Calculated properties

PBEsol predicts that GeSi$_{2}$N$_{4}$ in Pm ((100) in-plane biaxial strain of -1%) has a longest distance from Si to its first shell of neighbours of 1.763 Å and a strain normal to the (100) plane of 0.797 %. r²SCAN predicts that Ge$_{2}$Si$_{3}$ in C2/m ((001) in-plane biaxial strain of -1%) has a longest distance from Si to its first shell of neighbours of 2.389 Å and a strain normal to the (001) plane of 0.590 %. PBEsol gives GeSi$_{7}$ in Amm2 (3 GPa) a longest distance from Si to its first shell of neighbours of 2.365 Å and a change in volume of -3.042 %. PBE gives ZrSiC$_{2}$ in Cm (6 GPa) a longest distance from Si to its first shell of neighbours of 2.009 Å and a change in volume of -3.104 %. PBEsol predicts that SiSn in Cm ((010) in-plane biaxial strain of +2%) has a longest distance from Si to its first shell of neighbours of 2.737 Å and a strain normal to the (010) plane of -1.269 %. PBE predicts that GeSiO$_{4}$ in C222$_{1}$ (uniaxial [001] strain of +2%) has a longest distance from Si to its first shell of neighbours of 1.638 Å and a mean transverse strain of -0.138 %. PBEsol predicts that GeSi$_{2}$ in C2/m (uniaxial [100] strain of +3.6%) has a longest distance from Si to its first shell of neighbours of 2.424 Å and a mean transverse strain of -0.619 %. PBE+D3(BJ) gives orthorhombic silicon(IV) sulfide (4 GPa) a longest distance from Si to its first shell of neighbours of 2.124 Å and a change in volume of -15.42 %. PBEsol predicts that Ni$_{2}$GeSi in P2$_{1}$/m ((001) in-plane biaxial strain of -1.2%) has a longest distance from Si to its first shell of neighbours of 2.363 Å and a strain normal to the (001) plane of 1.295 %. r²SCAN predicts that SnSi2CGe2 in Cm (-1.2% biaxial strain in the (001) plane) has a longest distance from Si to its first shell of neighbours of 2.052 Å and a strain normal to the (001) plane of 0.855 %. r²SCAN predicts that W$_{2}$GeSi$_{3}$ in Cm (uniaxial [001] strain of -1%) has a longest distance from Si to its first shell of neighbours of 2.670 Å and a mean transverse strain of 0.194 %. PBE gives open-framework elemental silicon (Si24) in Cmcm a longest distance from Si to its first shell of neighbours of 2.391 Å. PBE gives HfTa$_{2}$Si$_{6}$ in C222 ((010) in-plane biaxial strain of +2.4%) a longest distance from Si to its first shell of neighbours of 3.421 Å and a strain normal to the (010) plane of -0.781 %. PBEsol predicts that WMoSi$_{4}$ in P2 (uniaxial [100] strain of +3%) has a longest distance from Si to its first shell of neighbours of 2.728 Å and a mean transverse strain of -0.537 %. PBEsol gives sinoite (disilicon dinitride oxide) ((010) in-plane biaxial strain of -3%) a longest distance from Si to its first shell of neighbours of 1.724 Å and a strain normal to the (010) plane of 1.232 %. PBE predicts that TiGeSi in F222 (uniaxial [001] strain of +3%) has a longest distance from Si to its first shell of neighbours of 2.843 Å and a mean transverse strain of -0.464 %. r²SCAN predicts that ZrSi3O8 in Fmm2 has a longest distance from Si to its first shell of neighbours of 1.620 Å. PBEsol predicts that PdNiSi$_{2}$ in P2$_{1}$ (uniaxial [001] strain of -2.25%) has a longest distance from Si to its first shell of neighbours of 3.065 Å. PBEsol predicts that FeB-type titanium monosilicide in Pnma ((001) in-plane biaxial strain of +2%) has a longest distance from Si to its first shell of neighbours of 2.754 Å and a strain normal to the (001) plane of -0.975 %. PBE gives ZrTiGe$_{2}$Si$_{2}$ in F222 ((001) in-plane biaxial strain of -1.5%) a longest distance from Si to its first shell of neighbours of 2.912 Å and a strain normal to the (001) plane of 0.445 %. PBEsol predicts that Ru2Si3 in Pbcn has a longest distance from Si to its first shell of neighbours of 2.806 Å. PBE gives HfMoCo$_{2}$Si$_{2}$ in Pmc2$_{1}$ ((001) in-plane biaxial strain of -1.5%) a longest distance from Si to its first shell of neighbours of 2.692 Å and a strain normal to the (001) plane of 1.268 %. r²SCAN gives SnSi3C2Ge2 in Pmm2 a longest distance from Si to its first shell of neighbours of 2.303 Å. PBEsol predicts that W$_{2}$MoSi$_{6}$ in C222 ((100) in-plane biaxial strain of -2.4%) has a longest distance from Si to its first shell of neighbours of 2.675 Å and a strain normal to the (100) plane of 1.267 %.